Computed values

rev-vdW-DF2 predicts that N₂* dissociation to 2 N* on Rh(100) has a breaking N–N bond length in the transition state of 1.89 Å, an imaginary frequency of the transition state (magnitude, rigid slab) of 508 1/cm, a q_Bader(ads) at the TS of -0.99 e and a ZPE correction to the forward barrier of -0.05 eV.
rev-vdW-DF2 predicts that the reaction N2* → 2 N* on Ir(100) has a breaking N–N bond length in the transition state of 1.86 Å, an imaginary frequency of the transition state (magnitude, rigid slab) of 515 1/cm, a q_Bader(ads) at the TS of -1.10 e and a ZPE correction to the forward barrier of -0.06 eV.